Simulation summary

At the BEEF-vdW level, tetragonal TiMn (P4/nmm, No. 129) (remark: doubtful: it relaxed to a cell whose proportions differ from the given one's by over 8%) shows a θ<sub>D</sub> from elastic constants of 400.9 K.